Simulation summary

formula, symmetry, system, method, result
ferroelectric Sn2P2S6, -, "P/S site exchange, charge: 0", r2SCAN, energy to exchange two nearby atoms 3.42 eV
Mn3B4, Immm, "neutral B vacancy (VB), 4i, frac. coords. 0 0 0.43, μ_B at the B-rich limit", r2SCAN, defect formation energy 1.30 eV